{"formula": "strontium nickel tin nitride (Sr2Ni2Sn2N)", "sg": "C2/m", "xc": "r²SCAN", "ω_p [eV]": 3.54, "rms electron group velocity at E_F [×10⁵ m/s]": 4.78, "ρλ [×10⁻¹⁶ Ω m²]": 19.7, "minimum plasma frequency [eV]": 2.12, "highest plasma frequency ω_p in any direction [eV]": 4.10, "electrical resistivity times electron mean free path (ρ·λ) for transport along the best axis [×10⁻¹⁶ Ω m²]": 15.1}
{"formula": "La-Mg-Co compound La3MgCo", "sg": "C2/m", "xc": "r²SCAN", "ρ × λ (worst axis) [×10⁻¹⁶ Ω m²]": 29.0}